Calculated properties

A 2D sheet of InSbSe [Pm, monoclinic] (1L) was studied in HSE06+D3 (remark: doubtful), where its valence band maximum below the vacuum level equals 5.63 eV.